* monoclinic LiVO3 (space group C2/c): r²SCAN partial charge on oxygen from Bader analysis -1.06 e
* LiTlO2 (space group I4_1/amd): r²SCAN partial charge on oxygen from Bader analysis -1.23 e